| crystal | symmetry | method | formation energy [eV/atom] | measured |
|---|---|---|---|---|
| zinc silicon phosphide | #33 | PET-OMAD-S (machine-learned potential) | -0.31 | ZnSiP2 (I-42d): formation enthalpy -123.9 kJ/mol |